According to PBEsol+D3(BJ)+SOC, GeS (space group Imma, no. 74) has a density of states within about 0.2 eV of the Fermi energy of 0.052 states/eV per atom.
At the TM level, TaHgCu (space group P4/nmm, no. 129) shows a density of states within about 0.2 eV of the Fermi energy of 0.587 states/eV per atom.
According to rev-vdW-DF2, Zr3Se4Te2 (space group C2/m, no. 12) has a density of states within about 0.2 eV of the Fermi energy of 0.188 states/eV per atom.
According to PBEsol, RhCo2Pt2Al5 (space group P4/mmm) has a density of states within about 0.2 eV of the Fermi energy of 0.429 states/eV per atom, a spin polarisation of the electronic states near the Fermi level of 21.61 %, a modulus of rigidity (Hill average) of 66.48 GPa, a polycrystalline Young's modulus (Hill) of 179.4 GPa, an elastic tensor component C12 of 171.9 GPa and an elastic tensor component C13 of 179.1 GPa.
At the BLYP level, Cr5Si (space group Cmmm, no. 65) shows a density of states within about 0.2 eV of the Fermi energy of 0.469 states/eV per atom.
At the HSE06 level, Ti5Au (space group C2/m) shows a density of states within about 0.2 eV of the Fermi energy of 1.034 states/eV per atom.
According to rev-vdW-DF2, Sn2PSe2 (space group R-3m, no. 166) (-0.8% [11-20] uniaxial strain) has a density of states within about 0.2 eV of the Fermi energy of 0.266 states/eV per atom, an energy difference ΔE with respect to the unstrained lattice of 0.417 meV/atom and a uniaxial stress (tension positive) of -0.732 GPa.
Measurements on unstrained UGeSe (UGeTe type, I4/mmm) find an ordered moment of 0.3 μB (for U). According to r2SCAN, UGeSe (space group I4/mmm) (+1% uniaxial strain along [001]) has a density of states within about 0.2 eV of the Fermi energy of 1.363 states/eV per atom, a spin polarisation of the electronic states near the Fermi level of 86.40 % and a largest on-site spin moment of 2.074 μB.
According to TPSS, ScVIr6 (space group P4/mmm, no. 123) has a density of states within about 0.2 eV of the Fermi energy of 0.760 states/eV per atom.
At the r2SCAN level, Zr3Pd2Si4 (space group C2/m, no. 12) shows a density of states within about 0.2 eV of the Fermi energy of 0.363 states/eV per atom.
According to r2SCAN, Nb3C4 (space group Immm) (on the lattice of Nb3B4) has a density of states within about 0.2 eV of the Fermi energy of 0.400 states/eV per atom, a modulus of rigidity (Hill average) of 99.20 GPa, a polycrystalline Young's modulus (Hill) of 265.1 GPa, a Poisson's ratio (Hill) of 0.337, a longitudinal wave velocity of the polycrystalline aggregate of 7.370 km s⁻¹ and a polycrystalline transverse sound velocity of 3.658 km s⁻¹.
At the PBEsol level, LaAuCu2 (space group Cmcm, no. 63) shows a density of states within about 0.2 eV of the Fermi energy of 0.532 states/eV per atom and an energy difference ΔE with respect to the Amm2 phase of 6.70 meV/atom.
According to vdW-DF-C09, MgLaNi2Ga2 (space group P-3m1) (+0.8% biaxial strain in the (0001) plane) has a density of states within about 0.2 eV of the Fermi energy of 0.626 states/eV per atom, an energy difference ΔE with respect to the unstrained lattice of 1.438 meV/atom and a direction-averaged in-plane stress σip (positive for tension) of 1.613 GPa.
At the LDA level, VFeIrNi (space group Pmmm) (-0.5% biaxial strain in the (001) plane) (remark: doubtful) shows a density of states within about 0.2 eV of the Fermi energy of 0.714 states/eV per atom, an average vF of 3.002 10⁵ m/s, a spin polarisation of the electronic states near the Fermi level of -27.18 % and a largest on-site spin moment of 1.771 μB.
According to LDA, PtCo2CuRuAl5 (space group Cm) has a density of states within about 0.2 eV of the Fermi energy of 0.588 states/eV per atom.
At the MS-B86bl level, RbIn2TiCl6 (space group R3, no. 146) (-1.5% (0001) biaxial strain) shows a density of states within about 0.2 eV of the Fermi energy of 0.492 states/eV per atom, a spin polarisation of the electronic states near the Fermi level of 100 % and a largest on-site spin moment of 0.934 μB.
According to BLYP, α-Cr ([001], [110] shear strain component = +2.25%) has a density of states within about 0.2 eV of the Fermi energy of 0.746 states/eV per atom, an average vF of 5.120 10⁵ m/s, an energy difference ΔE with respect to the unstrained lattice of 0.276 meV/atom and a σ_shear of 1.833 GPa.
According to HSE06, Hf6CoTe2 (space group P-62m, no. 189) (at the lattice parameters of Hf6CoSe2) has a density of states within about 0.2 eV of the Fermi energy of 0.384 states/eV per atom.
According to HSE06, A15 Nb3Al (space group Pm-3n, no. 223) (-1.5% [001] uniaxial strain) has a density of states within about 0.2 eV of the Fermi energy of 1.045 states/eV per atom, an energy difference ΔE with respect to the unstrained lattice of -1.723 meV/atom and a uniaxial stress (tension positive) of -0.543 GPa.
According to vdW-DF, LiRuSe3 (space group R-3) has a density of states within about 0.2 eV of the Fermi energy of 0.817 states/eV per atom.
At the PBEsol level, AuGe4CdSb4 (space group P2, no. 3) (at a pressure of 3 GPa) shows a density of states within about 0.2 eV of the Fermi energy of 0.415 states/eV per atom.
At the r2SCAN+rVV10 level, Ru4RhNi (space group P3m1, no. 156) (at a pressure of 2.5 GPa) shows a density of states within about 0.2 eV of the Fermi energy of 0.957 states/eV per atom.
At the r2SCAN level, Pb2SnZnSe4 (space group P4/mmm, no. 123) (at the lattice parameters of Pb2SnZnS4) shows a density of states within about 0.2 eV of the Fermi energy of 0.069 states/eV per atom.
At the LDA+SOC level, Zr2WGe2 (space group P4/mbm, no. 127) shows a density of states within about 0.2 eV of the Fermi energy of 0.260 states/eV per atom.